Simulation summary

compound, system, method, remark, net Bader charge of the lanthanum atom under attack [e], QTAIM charge of the leaving O atom [e]
amorphous LaAlO3, "reaction La-O + HBr → La-Br + H-O of one molecule with one La-O bond, at one 2.67 Å bond picked as typical, with the attacked La bonded to 7 O, and the leaving O to 1 Al and 3 La at angles of 100°, 102° and 103° to the bond, before the molecule comes", r2SCAN+rVV10, a learned potential made the glass, 2.15, -1.54